Calculated properties

(101)-oriented alpha-cristobalite SiO2 with a silanol number of 4.9 OH/nm2 (all single silanols), reaction O-AlMe(OiPr)* + H2O → O-AlMe(OH)* + iPrOH (co-reactant's ligand exchange; following O-H* + AlMe2(OiPr) → O-AlMe(OiPr)* + CH4; the grafted Al is bonded to one O and one OH of the surface), 1.63 nm² cell by r2SCAN+rVV10 → Al-O distance at the transition state (a bond that the reaction forms) 1.82 Å, H-O distance at the transition state (a bond that the reaction forms, shorter of two) 1.13 Å, H-O distance at the transition state (a bond that the reaction forms, longer of two) 1.26 Å, O-H distance at the transition state (a bond that the reaction breaks, shorter of two) 1.15 Å, O-H distance at the transition state (a bond that the reaction breaks, longer of two) 1.32 Å, Al-O distance at the transition state (a bond that the reaction breaks) 1.87 Å